Calculated properties

2H-MoS2 (P63/mmc) with As on 1.56% of the S sites (5.8×10²⁰ cm⁻³), bulk layered crystal, periodic array of neutral dopants, at the undoped r2SCAN+rVV10 lattice, no spin-orbit coupling by TASK on r2SCAN+rVV10 geometries (remark: not checked against measurements) → Fermi level position below the valence band maximum 0.309 eV, Fermi level position below the conduction band minimum 1.482 eV
near-interface Si vacancy, SiO2 on relaxed (001) Si0.75Ge0.25, 3.8 Å into Si0.75Ge0.25 from interface 1, site bonded to 1 Ge + 3 Si, E_F at the Si0.75Ge0.25 VBM, against Si by r²SCAN (remark: one site in one model; includes a wider rearrangement of the stack; the defect moves or rebonds away from this site; not converged with the cell's size; not checked against measurements) → ΔH_f (q = -1) 3.04 eV
F at the [1-210](10-13) STGB in hcp Ru (tilt axis [1-210], boundary plane (10-13)), solute coverage of one atom per 0.67 nm² by r²SCAN (remark: this method missed its lab check) → lowest segregation energy, referenced to a substitutional site in bulk Ru (negative values favour segregation) -1.56 eV
a bilayer of GaSe-type Ga2SeTe (Te-Ga-Ga-Se from the bottom) on GaSe-type Ga2SeTe (Se-Ga-Ga-Te from the bottom) midway between AbbA BccB and AbbA CaaC stacking, sites lettered from the bottom, anions in capitals by r2SCAN+rVV10 (remark: not checked against measurements) → stacking energy relative to AbbA BccB 15.25 meV per unit cell, vertical separation between the closest atomic planes of neighboring layers 3.730 Å
(101)-oriented alpha-cristobalite SiO2 with 4.9 Q3 Si-OH surface sites per nm², band of the umbrella of CH3 bonded to N (6 modes per cell) at the reacting site after the step O-H* + Mo(NMe2)4 → O-Mo(NMe2)3* + HNMe2, slab model with a cell area of 1.6 nm² by GGA-PBEsol (remark: not checked against measurements; the product may have lower forms; rough, from few k-points) → total in-plane IR intensity per cell (both components added) 23 km/mol
polar orthorhombic (Pca21) Hf0.5Zr0.5O2 with Ba on 6.25% of the cation sites and compensating vacancies on 3.12% of the O sites, (111) film at -2% biaxial strain, one quasi-random Hf15Zr15Ba2O62 cell, lowest unconstrained path found for polarization reversal in 32 formula units by HSE06 on r2SCAN+rVV10 geometries → computed VBM–CBM gap (at the transition state) 5.5 eV
bare monoclinic HfO2(001), surface O atom (bonded to 2 Hf, and to N of the adsorbate; 0.3 Å below the adsorbate-free surface's top heavy atom) beside intact adsorbed N2O, coverage 0.95 per nm² by PBEsol ΔSCF on r2SCAN+rVV10 geometries (remark: its lab check passed, but had no case like this; the surface is metastable, as it has a lower form) → binding energy E_b of the oxygen 1s level with respect to the vacuum level of the surface without adsorbates (calibrated to one measured line) 538.13 eV, E_B(O 1s) − E_B(substrate O 1s) 1.95 eV
the aqueous equilibrium [Ga(H2O)6]³⁺ + C4H13N3 ⇌ [Ga(C4H13N3)(H2O)3]³⁺ + 3 H2O, ligand, in any protonation state: diethylenetriamine by PBE0-D3(BJ)/SMD//B3LYP-D4 with no outer waters (remark: the same calculation in ωB97M-V/SMD missed its lab check; the method's mean absolute error on like measurements is 10.0 log units) → lg K for complex formation at 25 °C 29.6
non-crystalline In-Ga oxide of metal composition In:Ga = 3:1, In atom (bonded to 5 O; to 6 O without the defect; 2.66 Å from the defect) at an O vacancy (charge 0; the missing O was bonded to 3 In and 1 Ga; nearest metals In at 1.7 Å, In at 2.0 Å, Ga at 2.4 Å, In at 2.7 Å and In at 3.6 Å) by LAK on r2SCAN geometries (remark: such values missed their lab check, which had only other elements; a learned potential made the glass) → nuclear quadrupole interaction constant C_Q(¹¹⁵In) 215 MHz
BN (space group F-43m), Mn-for-B substitution, charge 0, spin 2, about D2d symmetry, nucleus: N with 4 B at 1.56 to 1.58 Å, 3.01 Å from the atom with the most spin, mean of 12 alike by r2SCAN on HSE06 geometries (remark: the ground state is unsure; in a test radical the isotropic part was over 25% off the all-electron value) → isotropic hyperfine parameter A_iso of ¹⁴N 0.24 MHz, dipolar hyperfine coupling T of ¹⁴N (A∥ = A_iso + 2T) 0.22 MHz
a shorted capacitor of polar (Pca21) Hf0.5Zr0.5O2 (001) between RuAl(110) electrodes, 8 cation planes thick, ordered alloy, CsCl-type RuAl strained to fit the film, abrupt single-domain model, polarization counted from cubic fluorite, with 1/2 O removed for each outermost cation at its top interface, at the bottom electrode by RPBE on r2SCAN+rVV10 geometries (remark: the same calculation in r2SCAN+rVV10 missed its lab check; includes any change in the interface's bonding) → Δφ_Bn on switching P from pointing toward the electrode to pointing away from it -0.13 eV
reaction Ir(cyclo[CCH2CH2CHCHCH2CH2CH])(MeCp)* → Ir(MeCp)* + cyclo[CCH2CH2CHCHCH2CH2CH]* on Ir(111) by harmonic transition-state theory on optB88-vdW//rev-vdW-DF2 (remark: the same calculation in rev-vdW-DF2 missed its lab check on barriers; an adsorbate's ring lies on the surface, and has nearly left its metal; only an estimate, as no saddle converged) → decadic logarithm of the forward rate coefficient in s⁻¹ at 200 °C -3.8, decadic logarithm of the forward rate coefficient in s⁻¹ at 300 °C -0.7, decadic logarithm of the forward rate coefficient in s⁻¹ at 400 °C 1.6
reaction Ti(CH3)Cl3* → Ti(CH2)Cl3* + H* on Al-terminated γ-TiAl(110) precovered with 6.6 C2H5 per nm², periodic surface cell of 1.37 square nanometres by rev-vdW-DF2 (remark: this method missed its lab check on clean surfaces' barriers; the surface itself rearranges; the layer rearranges into a higher form than its reference, and a lower one may exist; may include a further rebuilding of the surface; it binds differently on the clean surface) → change in apparent activation energy relative to the clean surface, both measured from the gas phase 3.23 eV
c-Si, Mn interstitial neighboring a substitutional Au impurity, net spin moment: 3 μB for charge +1, 4 μB for charge 0 by r²SCAN (remark: may be a broken-symmetry spin state; this method missed its lab check) → (+/0) charge transition level above the VBM 0.31 eV, donor ionization energy (+/0) 0.46 eV
zinc-blende GaP (space group F-43m), Ni on Ga's site, net spin 3 μB at charge 0 and 2 μB at charge -1 by HSE (remark: from an extrapolated curve; such barriers missed their lab check, and real ones can be far lower) → ΔE_b for hole capture, q = -1 (classical, from potential energy curves along the configuration coordinate) 0.05 eV
Al3Sc (space group Pm-3m), randomly placed Ge atoms on Al sites, 5.8 per 100 lattice sites, or 8% of the Al sites by GGA-PBEsol → density of states at the Fermi level 0.37 states/(eV atom)
amorphous HfO2 between TiN(001) electrodes, N atom (bonded to 6 Ti at 1.97 to 2.46 Å; 2.1 Å from the defect's centre; 4.0 Å into the electrode from the electrode's other outer plane) at interstitial O (3.2 Å into the electrode from the electrode's outer plane) in a stack by r2SCAN ΔSCF (remark: atoms' shifts narrowly missed their lab check; one small model of the interface; the stack has a lower, rebuilt form) → defect-induced shift in the N 1s binding energy of the same atom -0.78 eV
β-Ga2O3 (space group C2/m), Sr on Ga's site, charge +2, spin 3/2, on the Ga site with 6 O at a mean 2.00 Å, about Cs symmetry by r2SCAN on HSE06 geometries (remark: a lower, rearranged state exists; a state with opposed spins is lower; the ground state is unsure) → spin population summed over all Ga atoms -0.05 electrons, spin population summed over all O atoms 3.04 electrons, spin population summed over all Sr atoms 0.02 electrons
wurtzite AlN, W-for-Al substitution, net spin moment: 1 μB for charge +2, 2 μB for charge +1 by HSE → (2+/+) charge transition level above the VBM 2.27 eV, (2+/+) charge transition level below the CBM 3.32 eV
C (space group Fd-3m), substitutional Na impurity, charge 0, spin 3/2, about Td symmetry, nucleus: C with 4 C at 1.48 to 1.55 Å, 1.48 Å from the atom with the most spin, mean of 12 alike by HSE → carbon-13 contact hyperfine coupling -7.41 MHz, dipolar part of the ¹³C hyperfine interaction, (A∥ − A_iso)/2 0.51 MHz, net spin within the atom's Voronoi cell -0.002 electrons, l = 0 projected spin population in the atom's PAW sphere -0.003 electrons, atomic p spin population ρ_p (PAW sphere) -0.011 electrons
the reaction SiCl* → Cl* + Si* on Si-terminated tetragonal WSi2(112) precovered with 14.5 Si per nm², 1.24 nm² cell by rev-vdW-DF2 (remark: this method missed its lab check on clean surfaces' barriers; the surface itself rearranges; the layer rearranges into a lower form than its reference; the search may have missed a lower arrangement of the layer) → activation energy from the adsorbed reactant 0.87 eV
non-crystalline Ga-Zn oxide of metal composition Ga:Zn = 2:1, Ga atom (bonded to 5 O; to 4 O without the defect; 3.77 Å from the defect) at an O vacancy (charge 0; the missing O was bonded to 2 Ga and 1 Zn; nearest metals Ga at 1.5 Å, Ga at 1.6 Å, Zn at 2.4 Å, Zn at 3.1 Å and Ga at 3.2 Å) by r²SCAN (remark: not checked against measurements; a learned potential made the glass; with the core hole its sign may differ) → initial-state Ga 1s core-level binding energy shift relative to the Ga average in the defect-free film -0.35 eV, initial-state gallium 1s core-electron binding energy minus that of the same atom without the defect 0.10 eV
VSi2 (space group P6_222), bound He–vacancy pair, with the vacancy on the V site,, He coordinated by 10 Si and 4 V by r2SCAN+rVV10 on rescaled r2SCAN geometries (remark: not checked against measurements) → binding energy E_b between the vacancy and the He interstitial (zero-point vibrations omitted, positive if binding is favourable) 3.79 eV, vacancy trap binding energy for the helium interstitial (attraction positive, r2SCAN ZPVE included) 3.80 eV
SiH3SiH2SiH2 on Mo3Si(110) with Si termination and an Cl precoverage of 8.9 per nm², periodic surface cell of 1.35 square nanometres by rev-vdW-DF2 (remark: this method missed its lab check on clean surfaces; the surface itself rearranges; the layer rearranges into a higher form than its reference, and a lower one may exist; an adsorbed state may be short-lived) → energy of formation from SiH4(g) and H2(g) 0.24 eV
Ni atom dissolved interstitially in amorphous La2Hf2O7, in charge state +3, E_F = (E_VBM + E_CBM)/2, averaged over the most favourable site per cell by DD-PBE0 on r2SCAN geometries (remark: not checked against measurements; a learned potential made the glass) → solution energy relative to an isolated Ni atom -1.58 eV
cyclo[CCCHCHCHCH] adsorbed on Pt(111) by rev-vdW-DF2 (remark: this method missed its lab check) → energy of formation from CH4(g) and H2(g) 6.17 eV
non-crystalline In-Ga oxide of metal composition In:Ga = 2:1, O atom (bonded to 3 In and 1 Ga at 2.07 to 2.26 Å), melt-quench model no. 5, without defects by HSE06 on r2SCAN geometries (remark: such values missed their lab check; a learned potential made the glass) → ¹⁷O quadrupolar coupling constant C_Q 2.90 MHz
gas-phase ligand exchange via proton transfer InF3 + CH3C(O)OH → In(CH3C(O)O)F2 + HF by r2SCAN-D4//ωB97X-D3(BJ) → enthalpy of reaction at 298 K -69.9 kJ mol⁻¹
the gas-phase protolysis Nb(NH2)Cl4 + NH3 → Nb(NH2)2Cl3 + HCl by transition-state theory with Eckart tunneling on ωB97M-V//ωB97X-D3(BJ) (remark: this method missed its lab check on rates; a lower saddle may exist) → log10 k at 100 °C (high-pressure limit, k in cm³ molecule⁻¹ s⁻¹) -20.3, log10 k at 200 °C (high-pressure limit, k in cm³ molecule⁻¹ s⁻¹) -18.8, log10 k at 300 °C (high-pressure limit, k in cm³ molecule⁻¹ s⁻¹) -17.8, log10 k at 400 °C (high-pressure limit, k in cm³ molecule⁻¹ s⁻¹) -17.1
one F atom replacing one O atom in amorphous In-Zn oxide (In:Zn atomic ratio 1:2), mean over 3 sites with 2 In + 1 Zn around the defect's anion by HSE (remark: a learned potential made the glass; not checked against measurements; a lower hop is often missed; one hop doesn't show how mobile it is) → lowest single-jump migration energy of F (charge +1) 1.43 eV
the first intermediate in the aqueous cleavage of the Ti-O bond of Ti(OH)3-OTi(OH)3 (a cluster model of TiO2) by acetic acid, 3 further explicit waters, etchant at 1 mol/L, a path on which the metal first binds the new group; at this point: with the bond whole and a new group other than water on the metal by B3LYP-D4/C-PCM → distance between the central Ti and the leaving O 1.811 Å
In2O3 (Ia-3) with Ce on 3.12% of the In sites (9.5×10²⁰ cm⁻³), periodic array of neutral dopants, site beside 6 O, at the undoped r2SCAN lattice, site symmetry 2, no spin-orbit coupling by r²SCAN (remark: not checked against measurements; another form is close in energy, and other methods may prefer it; dopant states pin the Fermi level, so the carrier count is an estimate) → doping-induced valence band edge shift (aligned at the host cores) -0.042 eV, Bloch spectral weight of the VB edge 96 %, cerium character of the valence band edge 0.3 %, VBM exchange splitting ΔE_ex (minority − majority) 0.000 eV, CBM energy of the doped crystal relative to the pristine CBM, after alignment at the host cores 0.098 eV, band-unfolding weight of the CBM state 94 %